- GaAs (F-43m) with Ge on 6.25% of the As sites (1.4×10²¹ cm⁻³), periodic array of neutral dopants, at the undoped r2SCAN lattice, no spin-orbit coupling: TASK on r2SCAN geometries (remark: not checked against measurements) height of the L valley above the bottom of the conduction band in the pure host 0.340 eV, change with doping in the height of the L valley above the conduction band edge -0.042 eV
- C-substituted SiGe (F-43m, 3.12% C occupancy on the Si site, 7.3×10²⁰ cm⁻³), chemically ordered alloy, periodic neutral impurities, r2SCAN lattice of the undoped host, spin-orbit coupling neglected: LAK on r2SCAN geometries (remark: not checked against measurements) height of the L valley above the bottom of the conduction band in the pure host 0.451 eV, change with doping in the height of the L valley above the conduction band edge -0.062 eV